| Crystal | Space group | Theory | Result |
|---|---|---|---|
| SnUSe3 | P2_1/m | r2SCAN+rVV10 | electron DOS effective mass 6.6 m_e; Nc at 300 K 4.3e+20 cm⁻³; splitting between the lowest CB and the next like-spin CB 0.00 eV; energy of the opposite-spin conduction band minimum above the CBM 0.97 eV; effective mass of holes 0.65 m_e; valence-band density-of-states effective mass 0.64 m_e |
| CuAg2IBr2 | Cmc2_1 | r2SCAN+rVV10 | electron DOS effective mass 0.20 m_e; Nc at 300 K 2.3e+18 cm⁻³; energy of the next conduction band above the lowest one 1.90 eV; effective mass of holes 2.0 m_e; valence-band density-of-states effective mass 3.2 m_e; valence band effective density of states Nv at 300 K 1.4e+20 cm⁻³ |
| ScYO2Se | P2_1/m | r2SCAN meta-GGA | electron DOS effective mass 1.3 m_e; Nc at 300 K 3.7e+19 cm⁻³; energy of the next conduction band above the lowest one 0.00 eV; effective mass of holes 0.78 m_e; valence-band density-of-states effective mass 1.9 m_e; valence band effective density of states Nv at 300 K 6.4e+19 cm⁻³ |
| RbBaSb | P63/mmc | r2SCAN+rVV10 | electron DOS effective mass 0.51 m_e; Nc at 300 K 9.1e+18 cm⁻³; energy of the next conduction band above the lowest one 0.28 eV; effective mass of holes 0.23 m_e; valence-band density-of-states effective mass 0.25 m_e; valence band effective density of states Nv at 300 K 3.1e+18 cm⁻³ |
| CdIrNaH6 | F-43m | r2SCAN meta-GGA | electron DOS effective mass 2.2 m_e; Nc at 300 K 8.4e+19 cm⁻³; energy of the next conduction band above the lowest one 1.07 eV; effective mass of holes 1.6 m_e; valence-band density-of-states effective mass 8.1 m_e; valence band effective density of states Nv at 300 K 5.8e+20 cm⁻³ |
| NbRb2Br6 | I4/mmm | r2SCAN+rVV10 | electron DOS effective mass 2.4 m_e; Nc at 300 K 9.1e+19 cm⁻³; splitting between the lowest CB and the next like-spin CB 0.06 eV; effective mass of holes 21 m_e; valence-band density-of-states effective mass 10 m_e; valence band effective density of states Nv at 300 K 8.2e+20 cm⁻³ |
| C3H8ClNO4 | P2_1/c | r2SCAN+rVV10 | electron DOS effective mass 1.3 m_e; Nc at 300 K 3.8e+19 cm⁻³; energy of the next conduction band above the lowest one 0.37 eV; effective mass of holes 9.4 m_e; valence-band density-of-states effective mass 13 m_e; valence band effective density of states Nv at 300 K 1.2e+21 cm⁻³ |
| SnCuLaSeS2 | Cmcm | r2SCAN meta-GGA | electron DOS effective mass 2.2 m_e; Nc at 300 K 8.1e+19 cm⁻³; energy of the next conduction band above the lowest one 0.00 eV; effective mass of holes 1.3 m_e; valence-band density-of-states effective mass 1.9 m_e; valence band effective density of states Nv at 300 K 6.7e+19 cm⁻³ |